Simulation summary

formula  space group  functional  density of states at the Fermi level [per eV per atom]
Ag5Pd2  C2/m  r2SCAN  0.25
AlIr5Sc2Si2  P4/mbm  r2SCAN  0.28
Ce2PdCuSb4  P-4m2  r2SCAN+rVV10  0.68
La3Pt7Ga4  C2/m  r2SCAN  0.38